DFT results

Q: What does DFT (r2SCAN) give for a regular As–As bond with an extra F near the interface of As-terminated GaAs(001) capped by Al2O3 (1.0 Å inside the GaAs from interface 1, where its top As-terminated (001) surface meets Al2O3) (remark: one site in one model; shallow levels aren't counted; the passivant doesn't stay bonded at the defect; the defect moves or rebonds away from this site; includes a wider rearrangement of the stack)?
A: The stable charge state across the GaAs band gap is -1 e.